Relaxed structures from a DFT study of interstitial Mn at the Frank partial of interstitial type in Si (Fd-3m)

They can include metastable forms and reference structures, such as a clean host or a free molecule. Learned potentials proposed many of the starting structures, and made any amorphous part.

The defect in the dipole's cell (MnSi624, charge +2, net moment 5 μB), relaxed in r2SCAN:
625
Lattice="20.0514 -20.3168 -0.0005 20.2121 20.3168 -0.0013 0 0 15.3992" pbc="T T T"
Si 25.362 -12.388 0.02
Si 18.648 -9.753 0.018
Si 14.114 -9.164 0.003
Si 20.898 -9.006 0.039
Si 14.132 -6.772 0.043
Si 25.556 6.787 0.041
Si 18.796 9.018 0.038
Si 25.577 9.178 0.002
Si 21.044 9.766 0.017
Si 14.333 12.396 0.017
Si 25.373 -10.044 0.058
Si 27.658 -9.516 0.103
Si 27.65 -7.133 0.119
Si 20.919 -6.656 0.079
Si 29.915 -6.554 0.129
Si 23.198 -5.968 0.1
Si 16.366 -5.898 0.067
Si 23.237 -3.593 0.14
Si 16.379 -3.518 0.118
Si 11.799 -2.814 0.12
Si 18.657 -2.738 0.129
Si 21.029 2.751 0.128
Si 27.883 2.829 0.117
Si 23.307 3.532 0.117
Si 16.448 3.604 0.14
Si 23.322 5.912 0.066
Si 16.491 5.979 0.1
Si 9.776 6.564 0.132
Si 18.77 6.667 0.079
Si 12.04 7.144 0.119
Si 12.035 9.526 0.102
Si 14.32 10.053 0.058
Si 29.927 -4.155 0.174
Si 25.523 -2.885 0.167
Si 18.705 -0.366 0.192
Si 20.98 0.379 0.192
Si 14.162 2.895 0.168
Si 9.759 4.166 0.177
Si 25.507 -0.463 0.279
Si 14.173 0.473 0.28
Si 11.914 -0.296 0.425
Si 27.765 0.308 0.42
Si 8.304 -1.341 1.47
Si 31.266 1.342 1.459
Si 6.017 -1.137 1.596
Si 33.543 1.217 1.605
Si 35.838 -2.037 1.721
Si 33.697 -1.119 1.655
Mn 35.798 0.394 1.713
Si 5.96 1.124 1.655
Si 3.853 1.96 1.738
Si 37.859 2.007 1.734
Si 22.109 18.341 1.73
Si 19.963 19.151 1.748
Si 19.778 -19.159 1.752
Si 17.566 -15.971 1.836
Si 6.39 -4.771 1.839
Si 8.506 -3.637 1.839
Si 31.174 3.658 1.837
Si 33.303 4.78 1.835
Si 22.139 16 1.834
Si 24.124 -16.057 1.869
Si 19.768 -15.197 1.853
Si 13.079 -13.204 1.867
Si 26.444 -13.248 1.945
Si 19.757 -12.865 1.898
Si 15.263 -12.228 1.887
Si 21.993 -12.14 1.919
Si 15.271 -9.87 1.925
Si 10.806 -9.577 1.891
Si 17.5 -9.016 1.947
Si 10.856 -7.197 1.887
Si 33.304 -4.742 1.897
Si 35.611 -4.331 1.873
Si 6.368 4.743 1.897
Si 28.832 7.211 1.886
Si 22.193 9.029 1.946
Si 28.884 9.59 1.889
Si 24.42 9.885 1.924
Si 17.708 12.149 1.919
Si 24.433 12.242 1.886
Si 19.942 12.875 1.897
Si 13.248 13.246 1.944
Si 26.615 13.219 1.865
Si 19.946 15.206 1.853
Si 28.738 -10.436 2.031
Si 22.01 -9.804 1.961
Si 24.286 -9.179 1.986
Si 30.993 -7.491 2.041
Si 24.303 -6.816 2.022
Si 17.516 -6.654 1.988
Si 26.584 -6.199 2.047
Si 12.976 -6.032 1.971
Si 19.778 -5.88 2.008
Si 12.966 -3.595 2.035
Si 19.808 -3.517 2.05
Si 24.459 2.75 2.049
Si 19.878 3.529 2.049
Si 26.718 3.611 2.033
Si 19.911 5.893 2.007
Si 26.711 6.047 1.969
Si 13.105 6.208 2.048
Si 22.172 6.668 1.987
Si 15.385 6.826 2.022
Si 8.696 7.5 2.042
Si 15.407 9.189 1.986
Si 17.683 9.813 1.961
Si 10.953 10.445 2.031
Si 26.615 -3.792 2.083
Si 28.895 -3.151 2.135
Si 22.096 -2.786 2.068
Si 15.225 -2.736 2.05
Si 22.118 -0.41 2.124
Si 17.567 0.422 2.125
Si 17.591 2.798 2.068
Si 10.791 3.157 2.136
Si 13.069 3.801 2.083
Si 15.301 -0.341 2.178
Si 24.383 0.355 2.178
Si 28.795 -0.715 2.423
Si 10.878 0.719 2.424
Si 8.829 -0.071 3.334
Si 30.847 0.069 3.351
Si 5.043 -1.931 3.543
Si 32.527 -1.59 3.592
Si 2.89 -1.16 3.647
Si 7.158 1.596 3.575
Si 34.647 1.954 3.571
Si 20.776 -18.333 3.682
Si 36.86 -1.159 3.671
Si 2.858 1.153 3.661
Si 36.865 1.206 3.735
Si 18.948 18.344 3.67
Si 20.841 -15.992 3.775
Si 23.058 -15.256 3.796
Si 16.47 -15.216 3.769
Si 16.433 -12.893 3.809
Si 23.083 -12.943 3.842
Si 18.648 -12.093 3.827
Si 11.954 -10.234 3.816
Si 9.707 -6.544 3.802
Si 5.187 -4.22 3.755
Si 9.729 -4.153 3.787
Si 32.241 -3.88 3.824
Si 7.448 3.882 3.819
Si 29.954 4.166 3.79
Si 34.514 4.247 3.753
Si 29.981 6.558 3.8
Si 32.117 7.716 3.796
Si 27.737 10.246 3.815
Si 21.053 12.106 3.826
Si 27.785 12.61 3.794
Si 16.614 12.944 3.842
Si 23.265 12.914 3.807
Si 23.232 15.235 3.766
Si 16.655 15.259 3.815
Si 18.868 16.001 3.773
Si 25.362 -12.387 3.87
Si 25.373 -10.044 3.909
Si 18.649 -9.752 3.868
Si 14.114 -9.165 3.853
Si 20.898 -9.006 3.889
Si 14.132 -6.772 3.892
Si 20.919 -6.655 3.929
Si 16.366 -5.898 3.917
Si 23.322 5.912 3.916
Si 18.77 6.667 3.929
Si 25.556 6.786 3.891
Si 18.796 9.018 3.889
Si 25.577 9.178 3.852
Si 21.044 9.766 3.867
Si 14.32 10.052 3.909
Si 14.333 12.396 3.873
Si 27.658 -9.516 3.953
Si 27.65 -7.133 3.969
Si 29.915 -6.554 3.982
Si 23.198 -5.968 3.95
Si 29.926 -4.155 4.028
Si 23.238 -3.592 3.99
Si 16.379 -3.518 3.968
Si 25.524 -2.883 4.018
Si 11.799 -2.814 3.97
Si 18.656 -2.737 3.979
Si 18.705 -0.366 4.042
Si 20.98 0.379 4.042
Si 21.03 2.751 3.978
Si 27.884 2.828 3.968
Si 14.162 2.894 4.018
Si 23.307 3.532 3.968
Si 16.448 3.604 3.99
Si 9.759 4.166 4.027
Si 16.491 5.979 3.95
Si 9.776 6.563 3.982
Si 12.04 7.144 3.969
Si 12.035 9.526 3.953
Si 25.51 -0.462 4.129
Si 14.172 0.473 4.13
Si 11.913 -0.296 4.275
Si 27.769 0.311 4.276
Si 8.303 -1.342 5.321
Si 31.393 1.358 5.324
Si 6.016 -1.138 5.446
Si 33.73 -1.119 5.518
Si 5.958 1.124 5.504
Si 33.679 1.139 5.468
Si 19.779 -19.156 5.6
Si 35.835 -1.951 5.591
Si 3.85 1.959 5.589
Si 22.094 18.342 5.577
Si 19.945 19.151 5.602
Si 24.123 -16.058 5.719
Si 17.569 -15.962 5.693
Si 19.77 -15.191 5.705
Si 13.081 -13.206 5.716
Si 19.759 -12.86 5.749
Si 15.262 -12.227 5.739
Si 10.806 -9.578 5.74
Si 10.856 -7.198 5.736
Si 6.389 -4.772 5.689
Si 35.623 -4.253 5.723
Si 8.506 -3.638 5.689
Si 37.865 2.018 5.66
Si 31.184 3.654 5.688
Si 6.367 4.743 5.747
Si 33.303 4.782 5.691
Si 28.833 7.21 5.736
Si 28.885 9.589 5.738
Si 24.432 12.242 5.736
Si 19.941 12.877 5.746
Si 26.615 13.219 5.715
Si 19.943 15.209 5.706
Si 22.137 16.002 5.684
Si 26.444 -13.248 5.795
Si 21.995 -12.137 5.77
Si 15.272 -9.869 5.775
Si 22.011 -9.802 5.811
Si 24.287 -9.177 5.836
Si 17.5 -9.015 5.797
Si 17.516 -6.654 5.838
Si 12.976 -6.033 5.82
Si 33.327 -4.735 5.751
Si 26.712 6.047 5.819
Si 22.173 6.668 5.837
Si 22.193 9.029 5.796
Si 15.407 9.189 5.836
Si 17.682 9.814 5.811
Si 24.42 9.885 5.774
Si 17.707 12.149 5.772
Si 13.249 13.255 5.797
Si 28.739 -10.437 5.881
Si 30.996 -7.49 5.892
Si 24.305 -6.814 5.872
Si 26.585 -6.197 5.898
Si 19.779 -5.88 5.857
Si 26.618 -3.79 5.933
Si 12.966 -3.596 5.885
Si 19.809 -3.516 5.899
Si 22.096 -2.786 5.918
Si 15.225 -2.736 5.9
Si 24.46 2.749 5.899
Si 17.59 2.798 5.918
Si 19.878 3.53 5.899
Si 26.719 3.611 5.885
Si 13.069 3.8 5.933
Si 19.911 5.893 5.857
Si 13.105 6.208 5.898
Si 15.385 6.826 5.872
Si 8.696 7.5 5.892
Si 10.953 10.446 5.881
Si 28.896 -3.145 5.988
Si 22.119 -0.41 5.974
Si 15.301 -0.341 6.027
Si 17.566 0.422 5.974
Si 24.385 0.355 6.028
Si 10.791 3.157 5.987
Si 28.809 -0.706 6.274
Si 10.877 0.718 6.275
Si 8.826 -0.071 7.183
Si 30.861 0.082 7.183
Si 5.037 -1.931 7.391
Si 32.526 -1.589 7.434
Si 7.156 1.596 7.424
Si 34.657 1.951 7.406
Si 20.773 -18.338 7.536
Si 2.883 -1.161 7.494
Si 36.852 -1.151 7.51
Si 2.855 1.152 7.512
Si 36.8 1.16 7.515
Si 18.935 18.345 7.53
Si 20.839 -15.995 7.625
Si 23.055 -15.257 7.646
Si 16.463 -15.214 7.623
Si 5.185 -4.22 7.605
Si 9.729 -4.154 7.637
Si 29.958 4.166 7.637
Si 34.51 4.239 7.606
Si 29.983 6.556 7.65
Si 32.118 7.717 7.644
Si 27.785 12.61 7.644
Si 23.231 15.237 7.615
Si 16.648 15.267 7.65
Si 18.864 16.004 7.625
Si 16.432 -12.893 7.66
Si 23.081 -12.944 7.692
Si 25.361 -12.388 7.72
Si 18.646 -12.092 7.677
Si 11.954 -10.234 7.665
Si 18.649 -9.752 7.718
Si 14.113 -9.164 7.703
Si 20.898 -9.005 7.739
Si 14.132 -6.772 7.742
Si 9.707 -6.546 7.652
Si 32.241 -3.876 7.671
Si 7.447 3.882 7.669
Si 25.556 6.786 7.741
Si 18.796 9.019 7.739
Si 25.578 9.178 7.701
Si 21.044 9.767 7.717
Si 27.738 10.245 7.665
Si 21.052 12.108 7.675
Si 14.334 12.397 7.721
Si 23.264 12.915 7.657
Si 16.613 12.953 7.691
Si 25.372 -10.045 7.758
Si 27.657 -9.517 7.803
Si 27.65 -7.135 7.819
Si 20.92 -6.654 7.779
Si 29.913 -6.555 7.832
Si 23.199 -5.967 7.8
Si 16.366 -5.898 7.767
Si 23.239 -3.592 7.84
Si 16.379 -3.518 7.818
Si 11.798 -2.815 7.82
Si 18.657 -2.737 7.828
Si 21.03 2.751 7.828
Si 27.888 2.827 7.818
Si 23.307 3.532 7.817
Si 16.448 3.604 7.84
Si 23.323 5.912 7.766
Si 16.491 5.98 7.8
Si 9.776 6.563 7.832
Si 18.769 6.668 7.779
Si 12.039 7.144 7.819
Si 12.035 9.526 7.803
Si 14.319 10.054 7.759
Si 29.929 -4.158 7.876
Si 25.525 -2.883 7.867
Si 18.706 -0.366 7.892
Si 20.98 0.379 7.891
Si 14.162 2.894 7.868
Si 9.758 4.166 7.877
Si 25.514 -0.462 7.979
Si 14.173 0.473 7.98
Si 11.913 -0.297 8.125
Si 27.773 0.311 8.124
Si 8.299 -1.342 9.17
Si 31.386 1.356 9.169
Si 6.011 -1.138 9.295
Si 33.671 1.148 9.302
Si 19.755 -19.151 9.45
Si 35.842 -1.953 9.431
Si 33.737 -1.112 9.355
Si 5.957 1.124 9.354
Si 3.849 1.959 9.438
Si 37.826 1.99 9.43
Si 22.094 18.344 9.429
Si 19.948 19.156 9.447
Si 17.567 -15.986 9.534
Si 6.388 -4.772 9.539
Si 8.505 -3.638 9.538
Si 31.185 3.652 9.537
Si 33.301 4.787 9.537
Si 22.135 16.003 9.534
Si 24.123 -16.058 9.568
Si 19.761 -15.196 9.553
Si 13.079 -13.204 9.567
Si 26.443 -13.249 9.644
Si 19.758 -12.865 9.597
Si 15.26 -12.224 9.587
Si 21.992 -12.138 9.619
Si 15.271 -9.868 9.625
Si 10.808 -9.58 9.591
Si 17.5 -9.014 9.646
Si 10.856 -7.2 9.587
Si 33.328 -4.736 9.597
Si 35.622 -4.252 9.568
Si 6.366 4.742 9.597
Si 28.834 7.21 9.585
Si 22.192 9.029 9.645
Si 28.885 9.589 9.589
Si 24.42 9.886 9.623
Si 17.706 12.152 9.618
Si 24.432 12.242 9.585
Si 19.94 12.878 9.596
Si 26.614 13.219 9.564
Si 13.248 13.256 9.644
Si 19.943 15.208 9.552
Si 28.738 -10.437 9.731
Si 22.01 -9.803 9.661
Si 24.286 -9.178 9.685
Si 30.996 -7.492 9.74
Si 24.304 -6.815 9.721
Si 17.516 -6.653 9.688
Si 26.585 -6.198 9.747
Si 12.976 -6.034 9.67
Si 19.779 -5.879 9.707
Si 12.966 -3.596 9.735
Si 19.809 -3.516 9.749
Si 15.225 -2.737 9.75
Si 24.461 2.749 9.749
Si 19.878 3.53 9.749
Si 26.72 3.61 9.732
Si 19.911 5.893 9.707
Si 26.713 6.047 9.669
Si 13.105 6.208 9.747
Si 22.172 6.668 9.687
Si 15.384 6.826 9.722
Si 8.695 7.499 9.742
Si 15.407 9.19 9.686
Si 17.682 9.817 9.661
Si 10.953 10.445 9.731
Si 26.618 -3.79 9.782
Si 28.896 -3.147 9.835
Si 22.096 -2.785 9.767
Si 22.119 -0.41 9.823
Si 17.567 0.422 9.824
Si 17.591 2.798 9.767
Si 10.791 3.156 9.837
Si 13.069 3.801 9.783
Si 15.301 -0.341 9.877
Si 24.384 0.355 9.875
Si 28.809 -0.708 10.123
Si 10.877 0.718 10.125
Si 8.825 -0.071 11.031
Si 30.861 0.082 11.029
Si 5.038 -1.931 11.243
Si 34.652 1.949 11.245
Si 32.528 -1.589 11.267
Si 2.884 -1.161 11.345
Si 36.798 1.161 11.321
Si 7.155 1.596 11.275
Si 20.772 -18.338 11.373
Si 36.853 -1.149 11.351
Si 2.855 1.152 11.363
Si 18.935 18.345 11.373
Si 20.839 -15.995 11.471
Si 23.055 -15.257 11.495
Si 16.463 -15.214 11.457
Si 16.431 -12.894 11.506
Si 23.081 -12.944 11.54
Si 18.646 -12.092 11.525
Si 11.954 -10.236 11.518
Si 9.707 -6.545 11.502
Si 5.185 -4.22 11.455
Si 9.729 -4.154 11.486
Si 32.241 -3.875 11.516
Si 7.447 3.882 11.518
Si 29.957 4.166 11.483
Si 34.51 4.238 11.45
Si 29.983 6.557 11.5
Si 32.119 7.715 11.496
Si 27.738 10.245 11.515
Si 21.052 12.107 11.524
Si 27.785 12.61 11.494
Si 23.264 12.915 11.506
Si 16.613 12.954 11.54
Si 23.231 15.237 11.463
Si 16.647 15.268 11.493
Si 18.863 16.004 11.471
Si 25.361 -12.388 11.57
Si 25.372 -10.045 11.608
Si 18.649 -9.752 11.567
Si 14.113 -9.164 11.554
Si 20.898 -9.005 11.588
Si 14.132 -6.772 11.592
Si 20.919 -6.655 11.628
Si 23.198 -5.968 11.649
Si 16.366 -5.898 11.617
Si 23.323 5.912 11.615
Si 16.491 5.98 11.649
Si 18.769 6.668 11.628
Si 25.556 6.787 11.59
Si 18.796 9.019 11.588
Si 25.577 9.178 11.551
Si 21.044 9.767 11.567
Si 14.319 10.055 11.609
Si 14.334 12.399 11.569
Si 27.657 -9.517 11.652
Si 27.649 -7.135 11.668
Si 29.914 -6.556 11.679
Si 29.929 -4.159 11.723
Si 23.238 -3.592 11.689
Si 16.379 -3.518 11.668
Si 25.524 -2.884 11.715
Si 11.799 -2.815 11.669
Si 18.657 -2.737 11.678
Si 18.706 -0.366 11.741
Si 20.98 0.379 11.741
Si 21.03 2.751 11.677
Si 27.887 2.827 11.667
Si 14.162 2.895 11.717
Si 23.307 3.532 11.666
Si 16.448 3.604 11.69
Si 9.758 4.166 11.727
Si 9.776 6.563 11.681
Si 12.04 7.144 11.669
Si 12.035 9.526 11.652
Si 25.509 -0.462 11.827
Si 14.173 0.473 11.829
Si 11.914 -0.296 11.975
Si 27.766 0.311 11.967
Si 8.304 -1.341 13.019
Si 31.39 1.359 13.015
Si 6.016 -1.138 13.144
Si 33.679 1.141 13.146
Si 33.731 -1.116 13.193
Si 5.957 1.124 13.205
Si 37.862 2.024 13.196
Si 19.775 -19.155 13.299
Si 35.837 -1.949 13.27
Si 3.849 1.959 13.288
Si 22.095 18.343 13.281
Si 19.946 19.152 13.292
Si 24.123 -16.058 13.417
Si 17.569 -15.961 13.376
Si 19.77 -15.191 13.4
Si 13.082 -13.209 13.419
Si 19.759 -12.861 13.446
Si 15.262 -12.228 13.436
Si 10.806 -9.578 13.441
Si 10.856 -7.198 13.437
Si 6.389 -4.772 13.388
Si 33.327 -4.732 13.443
Si 35.624 -4.252 13.414
Si 8.506 -3.638 13.388
Si 31.183 3.654 13.385
Si 6.367 4.743 13.447
Si 33.303 4.778 13.384
Si 28.833 7.21 13.434
Si 28.885 9.59 13.439
Si 24.432 12.242 13.434
Si 19.941 12.877 13.446
Si 26.615 13.219 13.414
Si 19.943 15.208 13.398
Si 22.136 16.002 13.383
Si 26.444 -13.248 13.494
Si 21.994 -12.137 13.468
Si 15.272 -9.87 13.475
Si 22.01 -9.803 13.51
Si 24.286 -9.178 13.535
Si 17.5 -9.016 13.496
Si 17.516 -6.654 13.538
Si 12.976 -6.033 13.52
Si 26.712 6.047 13.518
Si 22.172 6.668 13.537
Si 22.193 9.029 13.495
Si 15.407 9.189 13.534
Si 17.682 9.815 13.51
Si 24.42 9.885 13.473
Si 17.707 12.15 13.465
Si 13.248 13.258 13.493
Si 28.739 -10.436 13.58
Si 30.996 -7.49 13.589
Si 24.303 -6.816 13.571
Si 26.584 -6.2 13.596
Si 19.778 -5.88 13.557
Si 26.614 -3.793 13.631
Si 12.966 -3.596 13.585
Si 19.808 -3.517 13.599
Si 22.096 -2.786 13.617
Si 15.226 -2.736 13.6
Si 24.46 2.75 13.598
Si 17.591 2.798 13.617
Si 19.878 3.529 13.598
Si 26.718 3.611 13.58
Si 13.069 3.801 13.633
Si 19.911 5.893 13.556
Si 13.105 6.208 13.597
Si 15.385 6.826 13.571
Si 8.696 7.5 13.591
Si 10.954 10.446 13.58
Si 28.892 -3.153 13.681
Si 22.118 -0.41 13.674
Si 15.301 -0.341 13.727
Si 17.567 0.422 13.674
Si 24.383 0.354 13.725
Si 10.791 3.157 13.686
Si 28.79 -0.715 13.964
Si 10.878 0.719 13.974
Si 8.828 -0.07 14.882
Si 30.842 0.067 14.854
Si 5.044 -1.931 15.091
Si 32.525 -1.584 15.108
Si 36.876 1.208 15.103
Si 7.158 1.596 15.124
Si 34.657 1.943 15.095
Si 20.771 -18.333 15.228
Si 2.89 -1.16 15.192
Si 36.869 -1.157 15.182
Si 2.855 1.153 15.214
Si 18.953 18.341 15.233
Si 20.84 -15.992 15.322
Si 23.058 -15.256 15.345
Si 16.469 -15.22 15.312
Si 5.186 -4.22 15.304
Si 9.729 -4.153 15.336
Si 29.953 4.169 15.329
Si 34.514 4.235 15.303
Si 32.118 7.717 15.344
Si 27.785 12.61 15.344
Si 23.232 15.235 15.313
Si 16.653 15.261 15.331
Si 18.869 15.998 15.323
Si 16.432 -12.896 15.357
Si 23.082 -12.943 15.39
Si 18.647 -12.094 15.375
Si 11.954 -10.234 15.367
Si 9.707 -6.544 15.352
Si 32.241 -3.874 15.364
Si 7.447 3.882 15.368
Si 29.981 6.56 15.35
Si 27.737 10.246 15.365
Si 21.053 12.107 15.374
Si 16.614 12.946 15.39
Si 23.265 12.914 15.356
